Simulation summary

When the (0 0 1) face of WNi₆Ga in P4/mmm, no. 123 (2 Ni termination above WNi and, on the other side, NiGa termination above 2 Ni) is calculated with r2SCAN, the surface energy averaged over both terminations is 2.13 J/m² and the directionally averaged mean tensile surface stress f is 2.4 N/m.
We ran r2SCAN on the (1 0 1) face of YIrSi₃ in I4mm, no. 107 (a half-occupied layer of Y termination above Si) and found that its surface energy averaged over both terminations is 1.43 J/m² and its directionally averaged mean tensile surface stress f is 1.5 N/m.
We ran r2SCAN+rVV10 on the (10-14) face of Sb₁₆Se₃ in R-3m, no. 166 (Sb termination above Sb, Sb, Se and Sb and, on the other side, Se termination above Sb) and found that its surface energy averaged over both terminations is 0.50 J/m² and its directionally averaged mean tensile surface stress f is 0.8 N/m.
We ran r2SCAN on the (1 1 1) face of Mg₃Ir₃Si₈ in F-43m, no. 216 (a half-occupied layer of Mg termination above 3 Ir and, on the other side, a half-occupied layer of Mg termination above 6 Si) and found that its surface energy averaged over both terminations is 1.26 J/m² and its directionally averaged mean tensile surface stress f is 0.4 N/m.